According to DFT-PBEsol, Bi at the Σ13 (431)[$\bar{1}$11] symmetric tilt grain boundary in fcc Cu (areal solute density 1/0.98 nm⁻²) (remark: the same calculation in r2SCAN missed its lab check) has a segregation energy at the most stable site, relative to a substitutional site in bulk Cu (negative = favorable segregation) of -1.50 eV. According to hybrid DFT (HSE06), a near-interface N vacancy complexed with 2 H atoms at Al$_2$SiO$_5$/GaN(0001) (depth 1.5 Å in the GaN, Ga-polar (0001) face against Al$_2$SiO$_5$, interface 1) (remark: one site in one model; the defect moves or rebonds away from this site; its depth differs with its charge; not checked against measurements) has an E$_{bind}$(2 H) referenced to free atoms, positive for binding, q = +1 for both initial and final states of 4.43 eV. According to r2SCAN+rVV10, polar orthorhombic (Pca21) Hf0.25Zr0.75O2 with Ge on 3.12% of the cation sites (stress-free, one quasi-random Zr24Hf7GeO64 cell, uniform polarization reversal with the polar and spacer layers swapping roles) (remark: this method missed its lab check; another path to the same state is lower; real films switch at far lower fields) has a theoretical intrinsic coercivity from the steepest slope of the polarization-reversal path, forward of 13.8 MV/cm and a theoretical intrinsic coercivity from the steepest slope of the polarization-reversal path, backward of 14.1 MV/cm. According to DD-r2SCAN, Ca on Ga's site next to a vacancy of Ga in β-Ga2O3 (C2/m) (on the Ga site with 4 O neighbours at a mean 1.84 Å and the Ga site with 6 O neighbours at a mean 2.00 Å, net spin 2 μB at charge 0 and 1 μB at charge -1) (remark: the same atoms are lower as another defect; the host also self-traps holes; such barriers missed their lab check, and real ones can be far lower) has a hole capture barrier from Marcus theory (initial charge state -1) of 0.25 eV. At the rev-vdW-DF2 level, the Ir(acetylacetonate)(CO)$_2$ adsorbate on the Ir(100) slab (acac: acetylacetonate) shows a vibrational zero-point energy change accompanying adsorption of -0.08 eV, a net adsorbate charge (Bader partitioning of the electron density) of -0.33 e, a work function shift on adsorption at 1 adsorbate per 1.86 nm² of -0.45 eV and a highest harmonic wavenumber of the adsorbate of 3046 1/cm. At the DFT (r2SCAN) level, diffusion of the pair of substitutional Cu and a vacancy on Si sites in bulk tetragonal WSi2 (remark: this method missed its lab check) shows a diffusion barrier of 0.57 eV. At the DFT-PBEsol level, the band of the N-C stretch of CH2 bonded to C and N (mixed with the C-C stretch of CH3 bonded to C; the lower in wavenumber of 2 such; one mode per cell) at the reacting site after the step O-H* + Hf(NEtMe)4 → O-Hf(NEtMe)3* + HNEtMe on Si(100)-(2×1) surface made up of H–Si–Si–OH dimers with all OH groups on one side of the row (1.2 nm² supercell) (remark: the product may have lower forms) shows a mean internuclear distance r of the bonds taking part in the stretch of 1.468 angstrom. According to r2SCAN molecular dynamics, the recoil ejection of H from the surface of rearranged form of amorphous HfO2 with F, then modified (added HF: 0.8 per nm²) (H atom 2.64 Å below the topmost atom, with 1 H-O bond to the surface, 7.959 eV recoil along the outward surface normal, 1.19 nm² cell, 0 K, single trajectory) (remark: a learned potential made the glass) has a F$_{restoring}$ on H at t = 1.39 fs of 1.56 eV/Å, a F$_{restoring}$ on H at t = 2.85 fs of 4.48 eV/Å, a F$_{restoring}$ on H at t = 4.53 fs of 4.27 eV/Å, a F$_{restoring}$ on H at t = 6.55 fs of 2.24 eV/Å, a F$_{restoring}$ on H at t = 9.23 fs of 1.07 eV/Å and a F$_{restoring}$ on H at t = 12.5 fs of 0.82 eV/Å. At the r2SCAN+rVV10 level, a freestanding HfO$_2$ membrane with ($\bar{1}$11) faces and 6 cation layers, derived from the monoclinic P21/c polymorph (clean surfaces, 1 Mg substituting for Hf and 1 O vacancy per 44 Å² cell, dopants in the subsurface (second) cation layer) (remark: not checked against measurements; includes a move of the O vacancy to the surface) shows a min. V_O–Mg spacing of 4.66 angstrom and a mean Δ(bond vector) far from dopants of 0.04 angstrom. At the RPBE on rescaled r2SCAN geometries level, decohesion at a (100) layer of gallium atoms substituting for molybdenum in molybdenum (Im$\bar{3}$m) (Ga areal density 2.52 nm⁻², i.e. 1 per 4 in-plane primitive cells, uncharged cell, interlayer spacing 1.58 Å at the cut) (remark: not checked against measurements; may be of another magnetic state) shows a W$_{sep}$(with Ga) − W$_{sep}$(pure) per Ga atom for rigid cleavage of -1.95 eV, a critical stress σ$_c$ for rigid cleavage, estimated at the r²SCAN peak-stress opening of 34.2 GPa and an estimated change in peak cohesive stress (σ$_{max}$ − σ$_{max}$,pure)/σ$_{max}$,pure at the r2SCAN peak-traction opening of -7.9 %. According to hybrid DFT (HSE06), a vacancy–hydrogen defect pair (V$_\text{P}$–H$_\text{i}$) in cubic gallium phosphide (Q = +1, S = 1/2, point group ~Cs) (remark: this charge is never the stable one) has a total gallium spin population of 0.63 electrons, a total hydrogen spin population of 0.11 electrons and a total phosphorus spin population of 0.26 electrons. According to PBEsol ΔSCF on HSE06+D3(BJ) geometries, a Mo atom (bonded to 5 S at 2.36 to 2.38 Å; 2.4 Å from the defect's centre; 3.0 Å into the monolayer MoS2 from the other interface) at an S vacancy (charge 0; 1.6 Å into the monolayer MoS2 from the interface) in a stack of Al$_2$O$_3$ (amorphous) on MoS$_2$ (monolayer) (remark: atoms' shifts narrowly missed their lab check; one small model of the interface) has a ΔE$_B$(Mo 3d) relative to the mean defect-free monolayer MoS$_2$ line of -0.13 eV, an initial-state part of the Mo 3d shift (relative to the mean line inside the monolayer MoS2 without the defect) of -0.03 eV and a final-state (screening) part of the Mo 3d shift (relative to the mean line inside the monolayer MoS2 without the defect) of -0.10 eV. According to rev-vdW-DF2, SiH$_3$OCH$_3$* dissociation to SiH$_2$OCH$_3$* + H* over Si-terminated HfSi(210) (lattice constants b < c < a) has a transition-state Si–H bond length for the bond being broken of 2.07 angstrom, an absolute value of the transition-state imaginary frequency, frozen slab of 578 1/cm, a net QTAIM charge on the adsorbate in the transition state of -0.82 e and a ΔZPE‡ (forward) of -0.09 eV. According to HSE06 on r2SCAN geometries, an O atom (bonded to 1 Ga and 2 Zn; 3.05 Å from the defect) at an O vacancy (charge +2; the missing O was bonded to 1 Ga and 3 Zn; nearest metals Ga at 2.2 Å, Zn at 2.7 Å, Zn at 2.8 Å, Zn at 2.8 Å and Zn at 3.1 Å) in a-GaZnO (Ga:Zn = 1:1) (remark: such values missed their lab check; a learned potential made the glass; includes a lasting rearrangement of the glass) has a C_Q (e²qQ/h) of ¹⁷O of 6.64 MHz. According to ωB97M-V/SMD//B3LYP-D4, the aqueous cleavage of the Si-N bond of Si(NH2)F2-N(SiH3)2 (a cluster model of silicon nitride) by H3PO4 with H3O⁺ (3 further explicit waters, etchant at 1 mol/L, its parts already together, associative path) (remark: this method missed its lab check; in ωB97M-V/SMD it lies below a neighboring minimum, so is no barrier from that side) has a ΔG$_{TS4}$ relative to the sum of the isolated reactants (H transfer, T = 25 °C) of -55.1 kJ mol⁻¹. At the r2SCAN+rVV10 level, the reaction O-H* + (O)2Ta(NtBu)(NEt2)* → (O)3Ta(NtBu)* + HNEt2 (later ligand exchange; following O-H* + Ta(NtBu)(NEt2)3 → O-Ta(NtBu)(NEt2)2* + HNEt2 and then O-H* + O-Ta(NtBu)(NEt2)2* → (O)2Ta(NtBu)(NEt2)* + HNEt2; the grafted Ta is bonded to two O and one OH of the surface) on hydroxylated α-Al2O3(0001), with 15.3 bridging OH per nm² (1.37 nm² cell) shows a position of the slab's highest filled level on the vacuum scale prior to the reaction step of -4.75 eV, an energy of the slab's lowest unoccupied state relative to the vacuum level before reaction of -0.76 eV and a change in the slab's outward dipole per supercell on going from the initial surface to the saddle point of 0.02 e Å. According to r2SCAN+rVV10 on rev-vdW-DF2 geometries, an ordered monolayer of the carboxylic acid C9H18O2 (R-COOH → RCOO* + H*, R = octyl, H* on a surface anion) on bare wurtzite ZnO(10$\bar{1}$0) (coverage 4.47 molecules nm⁻², 3 per surface cell) (remark: this kind of calculation missed its lab check; such changes were mostly too negative) has a work function shift ΔΦ on coating (vacuum-level step, excluding band bending) of -0.60 eV. According to r2SCAN on HSE06 geometries, Ru on Si's site in 3C-SiC (F-43m) (3C polytype, charge +1, spin 1/2, about D2d symmetry, nucleus: Si with 4 C at 1.88 to 1.89 Å, 5.35 Å from the atom with the most spin, mean of 4 alike) (remark: the isotropic part lacks core polarization) has a ²⁹Si a$_{iso}$ of -1.08 MHz and a silicon-29 dipolar hyperfine coupling constant (A∥ − A$_{iso}$)/2 of -0.33 MHz. At the binary-encounter-Bethe (BEB) theory on G0W0 levels//ωB97X-D3(BJ) level, gaseous VO(OMe)2 (name: dimethoxooxovanadium) (remark: not checked against measurements) shows a rate coefficient for ionization by electron impact (Maxwell–Boltzmann distribution, k_BT_e = 2 eV) of 2.7e-16 m³/s, a rate coefficient for ionization by electron impact (Maxwell–Boltzmann distribution, k_BT_e = 3 eV) of 2.4e-15 m³/s, a rate coefficient for ionization by electron impact (Maxwell–Boltzmann distribution, k_BT_e = 5 eV) of 1.7e-14 m³/s and a rate coefficient for ionization by electron impact (Maxwell–Boltzmann distribution, k_BT_e = 10 eV) of 9.2e-14 m³/s. At the ωB97M-V/SMD//B3LYP-D4 with 12 explicit outer waters level, Hf(C$_2$H$_4$NO$_2$)$_2$(OH)$_4$²⁻ (aq) (pentagonal bipyramidal, singlet, ligand bound by 2 amine N and 1 carboxyl O; ligand, in any protonation state: glycinate) shows a total IAO charge on the outer water molecules of -0.78 e. According to HSE06 ΔSCF, an O atom (bonded to 2 Si at 1.63 to 1.64 Å with an angle of 149°; 1.6 Å from the defect's centre; 0.7 Å into the Si from the interface) at a Si dangling bond (backed by two Si and one O) (charge 0; spin moment 1 μB; 1.3 Å into the Si from the interface) in a stack of (001)Si/SiO$_2$ structure (remark: atoms' shifts narrowly missed their lab check; one small model of the interface; the mean of any spin-split line; includes this model's interface dipole) has an O 1s BE shift (reference: mean peak position inside the amorphous SiO$_2$, defect absent) of -1.54 eV. According to TASK, near-interfacial V_O defect with one N atom added, a-HfO$_2$ on a-SiO$_2$ (2.7 Å into the a-HfO$_2$ from interface 1) (remark: one site in one model; shallow levels aren't counted; the passivant doesn't stay bonded at the defect; the defect moves or rebonds away from this site; includes a wider rearrangement of the stack; a more oxidized form may be more stable) has a stable charge state at the a-HfO$_2$ VBM of 5 e and a stable charge state at the CBM of amorphous HfO$_2$ of -1 e. According to r2SCAN+rVV10, the ligand transfer Cl* + CF3COOH → CF3COO* + HCl, which hands CF3COO to a top Mg atom (originally bonded to 5 Cl) on (10$\bar{1}$4) facet of MgCl$_2$ (surface unit cell of 1.56 nm²) has a ΔZPE of activation from the adsorbed state of -0.11 eV, a zero-point correction to the apparent activation barrier, measured from the separated reactants of -0.08 eV, a zero-point energy contribution to the adsorption energy prior to reaction of 0.03 eV and a ZPVE correction to ΔE$_{rxn}$ (separated products relative to separated reactants) of -0.12 eV. At the rev-vdW-DF2 level, the Ta_Si defect 0.4 Å beneath the Sc-terminated (010) surface of ScSi (axes c < a < b) (remark: this method missed its lab check on pure metals; reference state: run without spin, though it may be magnetic) shows a segregation energy ΔE$_{seg}$ referenced to a like site 5.4 Å beneath the surface (negative values favour this site) of -0.25 eV.